Calculated properties

formula & case & functional & remark & result \\
\hline
HfO2 film on the Ge(001) substrate & O atom (bonded to 3 Hf at 1.98 to 2.15 Å; 6.2 Å into the amorphous HfO2 from the interface) in a stack & r²SCAN ΔSCF on HSE06 geometries & atoms' shifts narrowly missed their lab check; one small model of the interface & O 1s binding energy shift relative to the average inside the amorphous HfO2 -0.03 eV \\
Si(100)-(2×1), with one H on each dimer atom & reaction Mo(MeCp)(CO)2(NO) → Mo(CO)2(NO)* + MeCp* (opening one of the surface's Si-Si bonds; Mo(MeCp)(CO)2(NO) = dicarbonyl(methylcyclopentadienyl)(nitrosyl)molybdenum), 1.18 nm² cell & optB88-vdW//r²SCAN+rVV10 & r2SCAN+rVV10 missed its lab check on barriers; a lower path may exist & activation energy Ea referenced to the adsorbed state 2.73 eV; ETS relative to the separated reactants 2.01 eV \\